Relaxed structures from a DFT study of the reaction Si-O + H2 → Si-H + H-O of one molecule with one Si-O bond in amorphous Si4O5N2

They can include metastable forms, forms that only their symmetry keeps from distorting, and reference structures, such as a clean host or a free molecule. Many lattices were held, and may come from another functional. Learned potentials proposed many of the starting structures, and made any amorphous part.

A cell of the film with the gas or its products, at a minimum along the reaction's path (2 H, 20 N, 50 O and 40 Si atoms), relaxed in r2SCAN+rVV10:
112
Lattice="11.5754 -0.0399 0.2041 -0.0436 11.2367 -0.0769 0.205 -0.0752 11.602" pbc="T T T"
N 1.166 5.148 0.278
O 4.845 6.028 0.349
Si 11.501 6.291 0.261
O 3.206 8.775 0.264
O 0.679 7.761 0.382
O 8.976 8.006 0.444
O 8.961 1.262 0.531
Si 10.419 0.556 0.699
O 6.318 0.997 0.998
Si 1.994 8.31 1.218
O 6.094 8.771 1.376
N 10.316 5.974 1.538
Si 2.45 0.101 1.77
Si 4.182 6.023 1.836
Si 1.849 5.404 1.902
N 2.683 6.909 1.95
Si 9.487 7.485 1.893
O 11.141 3.149 2.023
N 1.508 9.82 1.984
O 3.986 11.089 2.045
N 3.29 4.485 2.179
N 11.002 0.383 2.317
Si 5.337 0.822 2.287
N 1.94 1.658 2.447
O 10.519 8.689 2.412
Si 10.733 4.653 2.61
Si 0.212 1.898 2.675
O 4.69 2.249 2.723
Si 6.448 7.861 2.673
Si 11.47 9.99 2.73
O 5.376 6.623 2.765
N 8.12 7.331 2.904
Si 3.211 2.899 2.957
N 0.64 5.308 3.111
O 6.228 0.132 3.427
O 9.676 4.305 3.818
H 3.516 9.122 4.119
H 3.073 8.534 4.226
N 6.533 8.754 4.162
O 11.586 10.091 4.347
N 11.455 2.35 4.517
Si 8.075 8.025 4.493
N 2.775 3.084 4.613
O 9.129 9.224 4.628
Si 6.275 10.366 4.613
Si 0.574 5.836 4.742
O 8.7 1.983 4.806
Si 9.893 3.085 4.888
Si 1.156 3.005 5.271
O 10.652 6.488 5.3
Si 10.36 9.947 5.363
N 1.382 7.122 5.53
O 4.991 10.465 5.587
O 7.425 11.02 5.561
O 0.73 4.526 5.679
O 8.127 6.992 5.729
O 10.028 0.13 6.043
Si 8.585 0.862 6.002
O 4.598 1.736 6.138
Si 3.349 2.74 6.211
O 9.86 3.574 6.446
Si 11.357 7.49 6.4
O 10.745 8.958 6.556
N 1.733 2.295 6.73
Si 4.853 0.315 6.842
Si 1.897 7.226 7.166
O 2.603 8.663 7.207
O 3.818 3.892 7.255
Si 8.012 6.669 7.304
N 8.46 1.553 7.559
O 7.212 5.287 7.562
O 3.486 11.099 7.55
O 2.837 6.142 7.824
N 0.291 7.251 7.818
O 6.047 0.405 7.932
Si 9.589 2.829 7.884
O 7.129 7.878 7.889
O 9.407 6.586 8.125
Si 3.45 9.608 8.145
Si 1.062 2.454 8.303
O 4.967 9.083 8.327
O 6.356 2.948 8.448
Si 3.023 4.67 8.433
Si 7.061 1.487 8.549
O 11.009 2.332 8.455
Si 7.245 4.25 8.811
Si 5.912 7.941 8.923
O 8.813 3.784 8.96
N 1.575 3.931 9.044
Si 10.57 7.201 9.12
O 1.657 1.239 9.232
O 5.059 6.61 9.189
O 2.813 9.672 9.603
O 9.891 8.596 9.677
N 3.704 4.668 10.022
O 7.408 1.255 10.113
O 6.598 4.838 10.176
Si 5.117 5.512 10.399
O 11.005 6.291 10.408
O 6.548 8.122 10.399
Si 2.203 4.112 10.686
Si 1.731 1.273 10.85
Si 3.547 10.04 10.982
O 5.17 10.246 11.004
Si 9.357 9.226 11.087
N 7.897 10.155 11.273
O 2.394 2.663 11.355
O 11.744 1.297 11.492
Si 6.429 9.302 11.474
N 2.674 0.106 11.643
Si 7.75 0.615 11.558
O 10.526 10.22 11.603

A cell of the film with the gas or its products, at a minimum along the reaction's path (2 H, 20 N, 50 O and 40 Si atoms), relaxed in r2SCAN+rVV10:
112
Lattice="11.5754 -0.0399 0.2041 -0.0436 11.2367 -0.0769 0.205 -0.0752 11.602" pbc="T T T"
N 1.166 5.137 0.254
O 4.775 5.96 0.325
Si 11.508 6.304 0.254
O 0.693 7.76 0.418
O 8.961 8.027 0.443
O 3.224 8.758 0.365
O 8.929 1.248 0.602
Si 10.393 0.553 0.711
O 6.223 1.147 0.744
Si 1.995 8.285 1.289
O 6.043 8.75 1.329
N 10.304 5.989 1.514
Si 2.453 0.091 1.756
Si 4.169 5.973 1.834
Si 1.842 5.365 1.898
Si 9.466 7.501 1.894
O 4.018 11.136 1.898
O 11.148 3.152 1.996
N 2.679 6.866 1.987
Si 5.398 0.849 2.121
N 1.528 9.803 2.068
N 3.278 4.438 2.192
N 11.027 0.38 2.305
N 1.954 1.645 2.428
O 10.511 8.692 2.431
Si 0.226 1.902 2.647
Si 10.725 4.66 2.572
Si 6.408 7.857 2.622
O 4.734 2.218 2.722
O 5.382 6.578 2.724
Si 11.465 9.995 2.758
N 8.082 7.359 2.891
O 6.498 0.086 3.02
Si 3.244 2.846 2.96
N 0.623 5.301 3.093
O 9.67 4.329 3.775
N 6.415 8.786 4.086
H 4.595 10.745 4.165
Si 6.037 10.467 4.327
O 11.495 10.129 4.377
N 11.459 2.36 4.485
Si 7.955 8.085 4.467
N 2.812 2.968 4.628
O 8.985 9.302 4.59
O 8.674 2.044 4.69
Si 0.565 5.827 4.724
Si 9.894 3.099 4.829
Si 1.171 2.978 5.254
O 10.642 6.455 5.316
Si 10.229 9.964 5.345
O 7.101 0.058 5.461
N 1.365 7.144 5.487
O 0.805 4.519 5.652
O 8.073 7.061 5.713
Si 8.386 0.933 5.858
H 4.532 9.36 5.946
O 9.784 0.116 5.999
O 4.516 1.408 6.141
O 5.244 9.996 6.126
Si 3.334 2.52 6.215
O 9.876 3.591 6.384
Si 11.344 7.511 6.371
O 10.644 8.945 6.511
N 1.679 2.198 6.706
Si 4.875 0.131 7.058
Si 1.899 7.133 7.119
O 2.745 8.508 7.215
O 3.834 3.643 7.283
Si 7.995 6.701 7.282
N 8.346 1.641 7.417
O 7.207 5.307 7.539
O 2.805 5.949 7.656
O 3.447 10.971 7.699
Si 9.547 2.831 7.797
N 0.304 7.285 7.791
O 7.084 7.876 7.898
O 6.033 0.394 8.125
O 9.404 6.626 8.092
Si 0.994 2.379 8.274
Si 3.399 9.472 8.289
O 10.941 2.276 8.392
Si 3.009 4.524 8.375
Si 7.076 1.538 8.545
O 6.321 2.974 8.484
O 4.932 9.059 8.534
Si 7.24 4.272 8.792
O 8.808 3.796 8.896
N 1.538 3.85 9.011
Si 5.911 7.888 8.98
Si 10.572 7.228 9.099
O 1.576 1.165 9.213
O 5.012 6.577 9.187
O 9.878 8.61 9.666
O 2.679 9.482 9.699
O 7.63 1.312 10.037
N 3.677 4.601 9.969
O 6.597 4.859 10.162
Si 5.078 5.457 10.377
O 11.032 6.328 10.388
O 6.577 8.062 10.434
Si 2.171 4.069 10.652
Si 1.669 1.232 10.831
Si 3.492 9.977 11.019
O 5.114 10.203 10.965
Si 9.324 9.238 11.073
N 7.855 10.175 11.234
O 2.362 2.617 11.321
Si 6.4 9.298 11.445
Si 7.76 0.651 11.502
O 11.687 1.309 11.477
N 2.583 0.043 11.624
O 10.493 10.226 11.598

A cell of the film after the reaction (2 H, 20 N, 50 O and 40 Si atoms), relaxed in r2SCAN+rVV10:
112
Lattice="11.5754 -0.0399 0.2041 -0.0436 11.2367 -0.0769 0.205 -0.0752 11.602" pbc="T T T"
N 1.16 5.13 0.255
O 4.78 5.947 0.337
Si 11.501 6.297 0.254
O 0.69 7.752 0.412
O 8.958 8.023 0.443
O 3.221 8.752 0.356
O 8.929 1.244 0.615
Si 10.392 0.548 0.721
O 6.221 1.134 0.757
Si 1.994 8.279 1.281
O 6.046 8.732 1.321
N 10.301 5.982 1.516
Si 2.453 0.082 1.762
Si 4.166 5.968 1.844
Si 1.839 5.358 1.897
Si 9.464 7.495 1.894
O 4.016 11.12 1.916
O 11.145 3.142 1.999
N 2.675 6.86 1.981
Si 5.393 0.836 2.134
N 1.525 9.795 2.061
N 3.274 4.433 2.198
N 11.026 0.372 2.314
N 1.953 1.637 2.434
O 10.511 8.684 2.431
Si 10.723 4.652 2.572
Si 6.404 7.856 2.631
Si 0.225 1.895 2.653
O 4.73 2.211 2.725
O 5.376 6.578 2.734
Si 11.466 9.985 2.759
N 8.081 7.353 2.89
O 6.483 0.068 3.034
Si 3.241 2.839 2.964
N 0.621 5.291 3.092
O 9.668 4.322 3.775
N 6.427 8.789 4.092
H 4.601 10.795 4.261
O 11.509 10.116 4.378
Si 6.032 10.463 4.355
N 11.461 2.354 4.489
Si 7.967 8.086 4.458
N 2.813 2.961 4.633
O 9.006 9.291 4.598
O 8.684 2.037 4.697
Si 0.557 5.814 4.723
Si 9.899 3.098 4.833
Si 1.173 2.969 5.259
O 10.627 6.443 5.302
Si 10.249 9.958 5.352
O 7.161 0.024 5.45
N 1.35 7.125 5.493
O 0.797 4.508 5.654
O 8.071 7.061 5.71
Si 8.414 0.923 5.864
O 9.818 0.115 6.009
O 4.528 1.407 6.146
Si 3.336 2.514 6.22
O 5.264 9.995 6.16
O 9.872 3.591 6.387
Si 11.329 7.491 6.366
O 10.653 8.936 6.519
N 1.681 2.191 6.711
H 5.812 9.391 6.694
Si 4.872 0.137 7.074
Si 1.869 7.113 7.13
O 3.833 3.639 7.289
Si 7.959 6.705 7.276
O 2.642 8.513 7.254
N 8.353 1.629 7.426
O 7.172 5.316 7.545
O 2.8 5.947 7.669
O 3.437 10.988 7.698
Si 9.546 2.83 7.8
N 0.259 7.225 7.784
O 7.003 7.892 7.835
O 9.337 6.642 8.128
O 6.023 0.395 8.159
Si 0.993 2.373 8.279
Si 3.362 9.481 8.26
O 10.94 2.277 8.396
Si 3.006 4.518 8.38
O 6.322 2.969 8.48
O 4.901 9.044 8.503
Si 7.081 1.536 8.556
Si 7.232 4.271 8.791
O 8.802 3.804 8.887
N 1.535 3.845 9.015
Si 5.877 7.88 8.984
Si 10.544 7.215 9.105
O 1.571 1.16 9.22
O 4.995 6.57 9.212
O 9.879 8.613 9.671
O 2.686 9.502 9.694
N 3.674 4.586 9.976
O 7.633 1.32 10.051
O 6.592 4.85 10.165
Si 5.072 5.44 10.392
O 11.01 6.32 10.396
O 6.591 8.073 10.408
Si 2.164 4.061 10.656
Si 1.669 1.225 10.838
Si 3.494 9.978 11.015
O 5.119 10.192 10.959
Si 9.327 9.237 11.079
N 7.858 10.174 11.239
O 2.355 2.612 11.329
Si 6.406 9.294 11.444
Si 7.759 0.649 11.513
O 11.686 1.301 11.483
N 2.592 0.044 11.631
O 10.494 10.222 11.608

A cell of the film with the gas or its products, at a minimum along the reaction's path (2 H, 20 N, 50 O and 40 Si atoms), relaxed in r2SCAN+rVV10:
112
Lattice="11.6007 0.2662 -0.1371 0.2662 11.3805 0.1104 -0.1371 0.1104 11.2703" pbc="T T T"
O 8.381 3.077 0.237
N 5.79 4.037 0.384
O 10.624 6.411 0.444
Si 4.788 7.857 0.397
Si 4.168 3.39 0.535
O 5.9 6.692 0.526
O 3.093 4.595 0.597
O 3.346 7.205 0.731
Si 2.283 5.989 0.774
O 10.15 9.193 0.944
Si 4.408 10.64 1.035
Si 7.186 3.502 1.261
O 4.857 9.131 1.382
N 0.185 0.657 1.504
O 5.268 0.188 1.571
N 9.073 11.581 1.579
O 2.988 11.091 1.655
O 4.11 2.566 1.923
Si 11.14 5.983 1.9
Si 10.265 0.918 2.119
O 10.781 4.402 2.129
N 1.272 5.936 2.219
Si 9.45 10.023 2.154
N 6.721 2.22 2.258
O 8.072 4.458 2.283
Si 1.532 0.111 2.517
Si 5.205 1.511 2.495
Si 7.933 1.131 2.728
N 9.436 2.13 2.942
Si 9.454 3.852 2.924
O 10.21 6.835 2.903
O 10.698 10.776 3.143
N 8.747 9.098 3.374
O 1.507 10.129 3.514
O 1.873 1.272 3.568
O 2.198 3.857 3.717
Si 1.802 5.42 3.805
O 4.657 1.097 3.94
O 6.286 8.658 3.947
N 7.556 11.498 3.927
Si 9.743 7.884 4.022
Si 7.375 9.917 4.237
Si 11.774 10.124 4.255
O 9.684 4.415 4.43
H 5.348 4.52 4.381
O 3.082 6.232 4.413
Si 1.924 2.522 4.599
N 11.264 8.555 4.672
H 5.903 4.369 4.857
N 0.499 5.582 4.977
Si 11.104 4.467 5.207
O 8.966 7.159 5.229
N 0.415 2.727 5.355
O 11.668 11.197 5.441
Si 4.287 1.018 5.479
Si 5.913 8.448 5.532
O 4.335 8.211 5.68
N 3.154 2.291 5.807
Si 3.353 6.959 5.859
Si 0.397 7.084 5.867
N 6.791 9.854 5.937
O 3.665 11.071 5.981
O 1.899 7.556 6.282
O 5.597 0.974 6.444
O 6.634 7.231 6.37
Si 8.221 7.192 6.684
N 10.79 4.306 6.892
O 3.988 5.959 6.966
Si 0.101 2.6 7.065
Si 6.768 11.088 7.088
Si 11.703 11.249 7.053
N 11.071 7.172 7.164
O 11.099 1.407 7.378
Si 2.956 2.528 7.501
O 8.785 8.469 7.548
Si 3.147 10.945 7.519
N 8.669 5.842 7.613
O 10.793 10.059 7.635
O 1.591 10.591 7.63
O 8.265 11.563 7.603
O 6.288 4.626 7.771
Si 10.373 5.666 7.764
O 1.44 2.953 7.896
Si 10.357 8.542 7.999
O 3.935 3.636 8.096
Si 4.732 5.021 8.058
O 3.949 9.74 8.21
N 3.186 1.026 8.294
Si 7.694 4.848 8.568
N 6.364 10.648 8.78
O 8.568 3.515 8.931
Si 7.93 11.234 9.192
O 10.807 5.576 9.317
Si 4.933 10.017 9.472
O 4.712 5.674 9.562
N 10.703 8.308 9.688
O 7.79 1.224 9.911
Si 2.995 1.065 10.008
O 7.306 5.57 9.992
O 8.861 10.164 9.958
Si 8.772 2.474 10.172
O 5 8.569 10.195
Si 11.218 6.784 10.311
O 1.392 1.042 10.401
O 10.338 2.013 10.403
O 11.36 10.867 10.547
O 3.608 2.44 10.637
Si 10.248 9.68 10.631
N 4.124 11.04 10.629
Si 5.864 5.584 10.73
O 1.2 6.38 10.759
Si -0.06 0.727 11.019

A cell of the film with the gas or its products, at a minimum along the reaction's path (2 H, 20 N, 50 O and 40 Si atoms), relaxed in r2SCAN+rVV10:
112
Lattice="11.6007 0.2662 -0.1371 0.2662 11.3805 0.1104 -0.1371 0.1104 11.2703" pbc="T T T"
O 9.512 3.261 0.151
H 10.378 3.696 0.156
H 7.487 2.748 0.298
O 10.568 6.388 0.51
Si 4.777 7.877 0.47
O 5.951 6.77 0.559
Si 3.982 3.416 0.684
N 5.532 4.172 0.652
O 2.822 4.54 0.697
O 3.376 7.128 0.8
Si 2.197 6.027 0.863
O 9.98 9.212 1.031
Si 4.37 10.671 1.136
Si 6.927 3.475 1.407
N 0.075 0.676 1.503
O 4.778 9.146 1.467
N 8.645 0.24 1.584
O 5.233 0.208 1.699
O 2.937 11.136 1.725
O 3.945 2.521 2.034
Si 11.075 6.046 1.995
Si 10.148 0.95 2.135
O 8.03 4.428 2.19
O 10.757 4.453 2.23
N 1.199 6.03 2.318
Si 9.317 10.061 2.254
Si 1.434 0.141 2.541
Si 5.066 1.511 2.643
N 6.556 2.301 2.581
Si 7.832 1.195 2.902
Si 9.382 3.876 2.934
N 9.361 2.163 3.006
O 10.095 6.882 2.96
O 10.604 10.81 3.199
N 8.643 9.133 3.49
O 1.411 10.136 3.5
O 1.737 1.306 3.604
O 2.119 3.901 3.78
Si 1.726 5.464 3.893
O 4.504 0.996 4.045
Si 9.643 7.911 4.109
O 6.185 8.748 4.082
N 7.548 11.553 4.142
Si 11.703 10.133 4.281
O 9.567 4.461 4.447
Si 7.306 9.972 4.395
O 3.006 6.259 4.524
Si 1.821 2.553 4.642
N 11.174 8.576 4.733
N 0.401 5.619 5.04
Si 10.986 4.509 5.239
O 8.882 7.168 5.321
N 0.308 2.777 5.378
O 11.711 11.165 5.501
Si 4.16 1.007 5.591
Si 5.82 8.509 5.664
O 4.242 8.259 5.799
N 3.04 2.304 5.871
Si 0.305 7.113 5.941
Si 3.271 6.995 5.966
N 6.719 9.895 6.097
O 3.527 11.077 6.097
O 1.805 7.577 6.376
O 5.477 0.996 6.548
O 6.544 7.262 6.462
Si 8.131 7.216 6.779
N 10.676 4.333 6.927
Si -0.009 2.62 7.078
O 3.929 6.006 7.071
Si 11.654 11.251 7.11
N 10.975 7.192 7.236
Si 6.713 11.166 7.212
O 10.996 1.416 7.327
O 7.934 0.328 7.59
Si 2.849 2.559 7.569
O 8.693 8.509 7.618
N 8.576 5.888 7.749
O 10.728 10.067 7.686
Si 3.072 10.974 7.653
Si 10.289 5.682 7.837
O 1.514 10.63 7.814
O 1.318 2.945 7.944
O 6.209 4.617 7.858
Si 10.261 8.563 8.069
O 3.808 3.688 8.162
Si 4.658 5.042 8.152
O 3.947 9.808 8.32
N 3.145 1.075 8.379
Si 7.626 4.809 8.651
O 8.591 3.506 8.889
N 6.363 10.755 8.923
Si 7.931 11.378 9.304
O 10.792 5.566 9.378
Si 4.939 10.076 9.58
O 4.659 5.684 9.662
N 10.565 8.287 9.759
O 10.509 1.71 10
O 8.894 10.291 10.008
Si 3.015 1.095 10.094
O 7.895 1.356 10.056
Si 9.062 2.487 10.076
O 7.221 5.361 10.145
O 4.97 8.614 10.275
Si 11.15 6.796 10.375
O 1.447 0.948 10.511
O 3.56 2.491 10.725
Si 10.189 9.658 10.729
O 11.462 10.669 10.714
N 4.157 11.097 10.735
O 1.133 6.493 10.848
Si 5.778 5.575 10.862
Si -0.02 0.581 11.015

A cell of the film after the reaction (2 H, 20 N, 50 O and 40 Si atoms), relaxed in r2SCAN+rVV10:
112
Lattice="11.6007 0.2662 -0.1371 0.2662 11.3805 0.1104 -0.1371 0.1104 11.2703" pbc="T T T"
O 9.646 3.376 -0.011
H 9.233 4.248 0.054
H 7.557 2.748 0.334
O 10.555 6.373 0.512
O 5.97 6.76 0.536
Si 4.795 7.873 0.456
N 5.55 4.157 0.64
Si 3.989 3.416 0.683
O 2.844 4.552 0.696
O 3.391 7.13 0.786
Si 2.205 6.033 0.859
O 9.974 9.21 1.031
Si 4.383 10.669 1.138
Si 6.934 3.464 1.415
N 0.09 0.664 1.518
O 4.805 9.143 1.456
N 8.654 0.245 1.587
O 5.243 0.214 1.698
O 2.952 11.124 1.739
O 3.958 2.529 2.038
Si 11.086 6.044 1.995
Si 10.164 0.944 2.143
O 8.076 4.426 2.146
O 10.784 4.463 2.278
N 1.209 6.038 2.314
Si 9.318 10.062 2.253
Si 1.448 0.138 2.553
Si 5.073 1.514 2.649
N 6.564 2.309 2.598
Si 7.844 1.198 2.903
Si 9.407 3.877 2.945
N 9.373 2.167 2.996
O 10.105 6.895 2.953
O 10.608 10.81 3.203
N 8.642 9.138 3.489
O 1.42 10.141 3.522
O 1.751 1.311 3.608
O 2.127 3.908 3.783
Si 1.728 5.471 3.89
O 4.512 0.997 4.049
Si 9.648 7.918 4.104
O 6.183 8.764 4.08
N 7.557 11.561 4.147
Si 11.705 10.141 4.292
Si 7.311 9.98 4.397
O 9.553 4.455 4.464
O 3.007 6.268 4.52
Si 1.826 2.56 4.643
N 11.175 8.584 4.735
N 0.401 5.627 5.036
Si 10.987 4.516 5.238
O 8.883 7.177 5.314
N 0.31 2.783 5.377
O 11.699 11.175 5.51
Si 4.163 1.012 5.594
Si 5.819 8.521 5.662
O 4.241 8.268 5.799
N 3.045 2.31 5.873
Si 0.305 7.12 5.939
Si 3.27 7.005 5.962
N 6.722 9.903 6.097
O 3.528 11.083 6.098
O 1.805 7.586 6.373
O 6.545 7.272 6.455
O 5.479 1.001 6.553
Si 8.132 7.229 6.771
N 10.684 4.345 6.925
Si -0.003 2.632 7.08
O 3.923 6.013 7.067
Si 11.654 11.26 7.12
N 10.975 7.204 7.232
Si 6.72 11.173 7.215
O 11.006 1.428 7.342
O 7.941 0.335 7.587
Si 2.853 2.563 7.571
O 8.694 8.518 7.616
N 8.576 5.897 7.734
O 10.73 10.077 7.699
Si 3.074 10.979 7.654
O 6.207 4.626 7.825
Si 10.29 5.695 7.829
O 1.518 10.631 7.812
O 1.325 2.96 7.943
Si 4.66 5.046 8.138
Si 10.262 8.571 8.074
O 3.815 3.691 8.163
O 3.956 9.816 8.318
N 3.143 1.079 8.382
Si 7.629 4.795 8.604
O 8.588 3.488 8.809
N 6.373 10.764 8.927
Si 7.939 11.402 9.307
O 10.783 5.581 9.368
O 4.684 5.683 9.649
Si 4.948 10.084 9.579
N 10.556 8.287 9.764
O 7.875 1.395 10.038
O 10.461 1.641 10.042
Si 9.074 2.509 10.032
O 8.917 10.327 10.014
Si 3.01 1.095 10.098
O 7.247 5.312 10.132
O 4.986 8.616 10.265
Si 11.145 6.792 10.379
O 1.441 0.95 10.511
O 3.56 2.49 10.729
Si 10.2 9.664 10.733
O 11.497 10.643 10.74
N 4.159 11.098 10.737
Si 5.797 5.558 10.848
O 1.128 6.5 10.854
Si -0.018 0.568 11.034
